DFT results

1. Al4C2Si, (11-20) film, about 7 Å thick (on the ordered crystal's own axes), with Sn for the outermost Si: r²SCAN IP 4.26 eV
2. rhombohedral AlInZnS4 (R3m, no. 160), (11-20) surface, 9.9 Å thick film: HSE IP 6.38 eV
3. TiO2, (001) film, about 9 Å thick, with S for the outermost O: PW91 IP 7.22 eV
4. MoSSe (P-3m1), sheet, 1 layer: revPBE (remark: doubtful) IP 5.12 eV
5. rhombohedral YLiS2 (R-3m, no. 166), (11-20) surface, 5.8 Å thick film: HSE06@PBE IP 5.07 eV
6. monoclinic GaAl2InAs3Sb (Cm, no. 8), (010) surface, 8.3 Å thick film: GGA-PBEsol IP 5.05 eV
7. chalcopyrite silver aluminum sulfide (I-42d, no. 122), (110) surface, 9.9 Å thick film: GGA-PBEsol IP 6.07 eV
8. orthorhombic GeSc2SeTe3 (Imm2, no. 44), (010) surface, 8.7 Å thick film: r²SCAN IP 4.61 eV
9. orthorhombic TiHfS4 (Cmmm, no. 65), (010) surface, 8.4 Å thick film: GGA-PBEsol IP 6.26 eV
10. NiZnAs2Te2 (Pmn21), (100) surface, 4.3 Å film: r²SCAN IP 5.07 eV
11. alpha-bismuth oxide, (100) surface, 10.8 Å thick film: LDA IP 4.51 eV
12. trigonal HfSiC2 (P3m1, no. 156), (11-20) surface, 8.3 Å thick film: HSE03 IP 3.88 eV
13. orthorhombic tridymite (silica) (C2221, no. 20), (110) surface, 13.2 Å thick film: HSE06@PBE IP 7.86 eV [measured: SiO2 (amorphous): ionisation energy = 9.4 eV]
14. monoclinic LuYCl6 (C2, no. 5), isolated sheet, 1 monolayer: PBE+D3(BJ) IP 8.30 eV
15. monoclinic Bi4Sb2Te9 (C2/m, no. 12), isolated sheet, 1 monolayer: LDA IP 5.38 eV
16. tetragonal AlGa2P2As (I-4m2, no. 119), (100) surface, 5.9 Å thick film: HSE06@PBE IP 5.70 eV
17. monoclinic Sn2HfS5Se (Cm, no. 8), isolated sheet, 1 monolayer: PBE+D3(BJ) (remark: doubtful) IP 6.33 eV
18. demicheleite-(I) (bismuth sulfoiodide), (010) surface, 8.3 Å thick film: PW91 IP 6.07 eV [measured: BiSI (Pnma): ionisation energy = 6.1 eV (approximate, BiOI contamination on sample surface)]
19. trigonal ZrMo2O8 (zirconium molybdate) (P-3m1, no. 164), isolated sheet, 1 monolayer: PBE+D3(BJ) IP 8.81 eV
20. hexagonal Al2CO (aluminum monoxycarbide) (P-6m2, no. 187), (11-20) surface, 3.5 Å thick film: GGA-PBEsol IP 5.55 eV
21. rhombohedral SnGe (R-3m, no. 166), (11-20) surface, hydrogen-terminated film, 4.3 Å thick: GGA-PBE IP 4.86 eV
22. wurtzite ZnSe (P63mc), (11-20) surface, 4.0 Å film: LDA IP 6.02 eV [measured: ZnSe (F-43m): ionisation energy = 6.7 eV (sum of band gap and electron affinity)]
23. rhombohedral B2NP (R3m, no. 160), (11-20) surface, 5.8 Å thick film: HSE IP 5.92 eV
24. SnSiO4 (Cmmm), (010) surface, 13.0 Å film: GGA-PBEsol IP 7.29 eV